Calculated properties

Formula, Symmetry, Theory, Volume [Å³ per atom]
SrAg2SeTe, P3m1, PBEsol, 25.9